compound  system  functional  remark  result
a-Si:H with 10 at.% H (H12Si108 model)  reaction Si-H + CH3OH → Si-OCH3 + H2 of one molecule with one Si-H bond, at one 1.5 Å bond picked for a low transition state, with the attacked Si bonded to H at 1.50, Si at 2.35, Si at 2.45 and Si at 2.49 Å, and the leaving H to 1 Si  r2SCAN on r2SCAN+rVV10 geometries  barely checked against measurements; a learned potential made the glass; other bonds change too; some cells of the glass have a lower form; probably about 0.2 eV too low, to judge by coupled cluster on molecules; counted from a lower form of the glass  ETS (vs. free gas + empty glass) 1.62 eV
(0001) surface of β-Si3N4 terminated by NH2 (6.0 nm⁻²) and NH (6.0 nm⁻²)  etch step (*N)2(*NH)Si(SH) + HCl(g) → (*N)2(*NH)SiCl + H2S(g) (HCl replacing SH), 1.50 nm² cell  rev-vdW-DF2//r2SCAN+rVV10  r2SCAN+rVV10 missed its lab check on barriers; a higher saddle may lie on the way; a lower path may exist; the saddle may be that of another motion  barrier height relative to the separated reactants 1.15 eV; reverse barrier from the adsorbed products 1.74 eV
ZnSnO3 with an amorphous structure  reaction Zn-O + NH3 → Zn-NH2 + H-O of one molecule with one Zn-O bond, at one 2.1 Å bond picked as typical, with the attacked Zn bonded to 6 O, and the leaving O to 3 Zn and 1 Sn at angles of 89°, 107° and 148° to the bond  PBE0-D3(BJ) on r2SCAN+rVV10 geometries  barely checked against measurements; a learned potential made the glass; other bonds change too; probably about 0.2 eV too low, to judge by coupled cluster on molecules; the search is unsure in glasses with a metal; the energy may include a settling of the glass  ETS (vs. free gas + empty glass) 1.58 eV
amorphous SnO2  reaction Sn-O + H2O → Sn-OH + H-O of one molecule with one Sn-O bond, lowest found in a search over such bonds  r2SCAN on r2SCAN+rVV10 geometries  barely checked against measurements; a learned potential made the glass; probably about 0.2 eV too low, to judge by coupled cluster on molecules; the search is unsure in glasses with a metal; the molecule may have easier ways to react; the attacked bond doesn't fully break  ETS (vs. free gas + empty glass) -0.50 eV
GeSe with an amorphous structure  reaction Ge-Ge + NH3 → Ge-NH2 + H-Ge of one molecule with one Ge-Ge bond, at one 2.6 Å bond picked as typical, with the attacked Ge bonded to 3 Se and 1 Ge, and the leaving Ge to 2 Se and 1 Ge at angles of 94° and 103° to the bond  r2SCAN on r2SCAN+rVV10 geometries  barely checked against measurements; a learned potential made the glass; probably about 0.2 eV too low, to judge by coupled cluster on molecules; the attacked bond doesn't fully break  ETS (vs. free gas + empty glass) 2.54 eV
ZrSiO4 with an amorphous structure  reaction Si-O + NH3 → Si-NH2 + H-O of one molecule with one Si-O bond, at one 1.67 Å bond picked for a low transition state, with the attacked Si bonded to 4 O, and the leaving O to 1 Si and 2 Zr at angles of 98° and 105° to the bond  r2SCAN on r2SCAN+rVV10 geometries  barely checked against measurements; a learned potential made the glass; other bonds change too; probably about 0.2 eV too low, to judge by coupled cluster on molecules; the search is unsure in glasses with a metal; a higher saddle may lie on the way  ETS (vs. free gas + empty glass) 0.35 eV
α-cristobalite SiO2(101) with 4.9 single silanols per nm²  reaction O-H* + Co(acac)2 → O-Co(acac)* + Hacac (first ligand exchange), 1.63 nm² cell  rev-vdW-DF2//r2SCAN+rVV10  r2SCAN+rVV10 missed its lab check on barriers; a structure isn't fully relaxed  transition state energy with respect to the isolated reactants -0.60 eV
TiO2 with an amorphous structure  reaction Ti-O + CH3OH → Ti-OCH3 + H-O of one molecule with one Ti-O bond, at one 1.93 Å bond picked for a low product, with the attacked Ti bonded to 5 O, and the leaving O to 2 Ti at an angle of 155° to the bond  r2SCAN on r2SCAN+rVV10 geometries  barely checked against measurements; a learned potential made the glass; other bonds change too; probably about 0.2 eV too low, to judge by coupled cluster on molecules; the search is unsure in glasses with a metal; the attacked bond doesn't fully break; includes a lasting rearrangement of the glass  ETS (vs. free gas + empty glass) 1.56 eV
a-SiC:H with 42 at.% H (modeled as Si40C44H60)  reaction Si-Si + CH3OH → Si-OCH3 + H-Si of one molecule with one Si-Si bond, at one 2.47 Å bond picked as typical, with the attacked Si bonded to 3 C and 1 Si, and the leaving Si to 3 C and 1 Si at angles of 101°, 110° and 119° to the bond  r2SCAN on r2SCAN+rVV10 geometries  barely checked against measurements; the glass is a bond-switching model; probably about 0.2 eV too low, to judge by coupled cluster on molecules  ETS (vs. free gas + empty glass) 3.20 eV; activation barrier ΔE‡ referenced to the molecule's most stable precursor state at the bond 0.79 eV
organosilicate glass (SiCOH) with CH3/Si = 1/3 (Si30C10O55H30 model)  reaction Si-CH3 + HBr → Si-Br + CH4 of one molecule with one Si-CH3 bond, at one 1.84 Å bond picked for a low transition state, with the attacked Si bonded to 3 O and 1 C, and the leaving C to 3 H and 1 Si at angles of 111°, 111° and 111° to the bond  r2SCAN on r2SCAN+rVV10 geometries  barely checked against measurements; the glass is a bond-switching model; probably about 0.2 eV too low, to judge by coupled cluster on molecules  ETS (vs. free gas + empty glass) 1.55 eV; activation barrier ΔE‡ referenced to the molecule's most stable precursor state at the bond 1.70 eV
Ti-terminated TiN(111) slab, bare  etch step CH3F(g) → CH3 (on 3 Ti) + F (on 3 Ti) (CH3F breaking its C-F bond), 0.93 nm² cell  r2SCAN+rVV10  not checked against measurements; r2SCAN+rVV10's magnetism here may be an artefact  TS energy relative to separated reactants -0.25 eV
BPSG with an atomic ratio B:P:Si = 3:2:14 (modeled as Si28B6P4O75)  reaction Si-O + HBr → Si-Br + H-O of one molecule with one Si-O bond, at one 1.61 Å bond picked as typical, with the attacked Si bonded to 4 O, and the leaving O to 2 Si at an angle of 150° to the bond  r2SCAN on r2SCAN+rVV10 geometries  barely checked against measurements; the glass is a bond-switching model; probably about 0.2 eV too low, to judge by coupled cluster on molecules  ETS (vs. free gas + empty glass) 2.07 eV; activation barrier ΔE‡ referenced to the molecule's most stable precursor state at the bond 2.12 eV